First-principles data

layered hexagonal phase of AlN containing calcium at 8.33% and zirconium at 8.33% of the cation sites, constrained to stay flat, in-plane cell vectors of the wurtzite phase's (0001) plane scaled by +3% biaxial strain, one special quasi-random Al40Ca4Zr4N48 cell / r2SCAN+rVV10 (remark: not checked against measurements) / a 3.303 Å / c lattice parameter 4.405 Å
amorphous In-Ga oxide (In:Ga = 1:1), 36 In atoms, defect-free, quenched sample 6 / r2SCAN meta-GGA (remark: not checked against measurements; a learned potential made the glass) / initial-state ΔBE(In 1s), avg. of the 19 atoms bonded to 5 O vs. avg. of all In 0.03 eV / initial-state ΔBE(In 1s), avg. of the 15 atoms bonded to 6 O vs. avg. of all In -0.08 eV
reaction TiCp(NH)Cl3* → Ti(HCl)CpNCl2* on N/Ti-terminated TiN(100) / rev-vdW-DF2 (remark: this method puts whole depositions too far uphill) / energy change of the surface reaction, each species adsorbed on its own 1.90 eV
gaseous SiBr(OMe)3, name: bromotrimethoxysilane / binary-encounter-Bethe (BEB) theory on G0W0 levels//ωB97X-D3(BJ) (remark: this method missed its lab check) / peak electron-impact TICS 20.6 Å²
the transition state of the gas-phase protolysis SiBr2Cl2 + HCl → SiBrCl3 + HBr, singlet path / ωB97X-D3(BJ) / magnitude of ν_imag 409 1/cm / overall charge on the first reactant's atoms by Hirshfeld (stockholder) partitioning -0.17 e
amorphous SiO2 with 4.1 OH/nm², band of the C-C stretch of CH3 bonded to C (mixed with the N-C stretch of CH2 bonded to C and N; the lower in wavenumber of 2 such; 2 modes per cell) at the reacting site after the step O-H* + O-Hf(NEtMe)3* → (O)2Hf(NEtMe)2* + HNEtMe (earlier: Hf(NEtMe)4 binds at O-H and loses NEtMe as HNEtMe), in-plane cell area of 1.5 nm² / r2SCAN+rVV10 (remark: not checked against measurements; one small patch, and a learned potential made the glass; the product may have lower forms) / IR intensity per cell with the field normal to the surface 42 km/mol
Mg3CdTe4 (P-43m), O on Te's site, an ordered alloy / HSE06 hybrid DFT (remark: spin-orbit coupling matters here, and is left out; a charge may not be stable; the host's gap may be too narrow) / (0/-) level relative to the valence band maximum 2.61 eV / (0/-) level's depth below the conduction band minimum 0.15 eV / (-/2-) level relative to the valence band maximum 2.64 eV / (-/2-) level's depth below the conduction band minimum 0.12 eV
Hacac adsorbed on Rh(100), Hacac: acetylacetone (enol) / rev-vdW-DF2 / minimum bond length from adsorbed-species carbon to surface rhodium 2.10 Å / minimum bond length from adsorbed-species oxygen to surface rhodium 2.09 Å / d_max(C-C) within the adsorbate 1.51 Å / longest C–O bond in the adsorbed species 1.41 Å